At the PBE0-D3(BJ)//ωB97X-D3(BJ) level, gaseous Rh(NH2)4F2 (remark: spin-contaminated) shows an energy of the quartet relative to the doublet of 35.5 kJ/mol.